Computed values

Calculations on the etch step (*O)2SiF2 + HF(g) + NH3(g) → (*O)SiF3 + *OH + NH3(g) (HF breaking the Si-O back bond, with NH3 as the proton's relay; once the site has reacted with 1 HF) on α-quartz SiO2(10-10) with 7.6 vicinal silanols per nm² (1.31 nm² cell) with RPBE//r2SCAN+rVV10 (remark: not checked against measurements; a proton is already shared or passed in the adsorbed state) yield an E_coads (both molecules before reaction, negative when bound) of -0.95 eV. Calculations on the etch step (*Si)2(*SiH)Si(NH2) + H2O(g) + H2O(g) → (*Si)2Si(NH2)(OH) + *SiH2 + H2O(g) (H2O breaking the Si-Si dimer bond, with a second H2O as the proton's relay) on Si(100)-2×1 with each dimer capped by one NH₂ and one H and all NH₂ aligned along one side of the row (1.18 nm² slab model) with HSE06-D3(BJ)//r2SCAN+rVV10 (remark: not checked against measurements) yield an E_coads (both molecules before reaction, negative when bound) of -1.09 eV, a ΣE(isolated products) − ΣE(isolated reactants) of -0.90 eV, a reaction energy from separated reactants to adsorbed products of -1.36 eV and a desorption energy E_des of the volatile product of 0.46 eV.